First-principles data

Within PET-MAD-S 1.6 (machine-learned potential), MgCdHg2S4 (space group Pmm2) is found to have a K_0 of 57 GPa.
ThTc2Si2 (space group No. 139) (+0.8% (001) biaxial strain) was studied in r2SCAN (remark: doubtful: the k-mesh, or the interpolation on it, may be too coarse; without LO-TO splitting), where its top zone-centre optical mode equals 384 cm^-1.
Within r2SCAN, WNbO4 (space group No. 65) is found to have a density of states within about 0.2 eV of the Fermi energy of 0.477 states/eV per atom.
Within SevenNet-0 (machine-learned potential), barium metatitanate (BaTiO3) (space group No. 221) (in the unit cell of BaPbO3) is found to have a K_0 of 65 GPa. In experiments on unstrained BaTiO3 (P4mm), the bulk modulus is 161.92 GPa.